According to r2SCAN+rVV10, Sc4Y2Se9 (P-3c1, no. 165) has an electron mass (in the ab plane) of 1.8 m_e and an electron mass (along c) of 3.2 m_e.

According to r2SCAN+rVV10, C24H26N4 (P-1) has an electron mass (at 8° from [110]) of 5.1 m_e, an electron mass (at 20° from [1−10]) of 36 m_e and an electron mass (at 17° from the normal to the ab plane) of 42 m_e.

According to r2SCAN, PuKRbO4 (Cmcm, no. 63) has an electron mass (along a) of 1.3 m_e and an electron mass (along c) of 2.8 m_e.

At the r2SCAN+rVV10 level, CsNa2CuCl4 (Cmcm) shows an electron mass (along a) of 0.37 m_e, an electron mass (along c) of 0.45 m_e and an electron mass (along b) of 0.45 m_e.

According to r2SCAN+U, MoNbCa2O6 (P2_1/c, no. 14) has an electron mass (along b) of 0.58 m_e, an electron mass (along a) of 0.90 m_e and an electron mass (normal to the ab plane) of 16 m_e.

According to r2SCAN, lanthanum trifluoride (Pnma, no. 62) has an electron mass (along a) of 19 m_e.

According to r2SCAN+rVV10, SnSrS2 (P2_1/c, no. 14) has an electron mass (along b) of 0.15 m_e, an electron mass (along a) of 1.1 m_e and an electron mass (normal to the ab plane) of 1.9 m_e.

At the r2SCAN+rVV10 level, C16H11AgN4O3 (P-1, no. 2) shows an electron mass (at 4° from [10−1]) of 0.78 m_e and an electron mass (at 30° from a) of 18 m_e.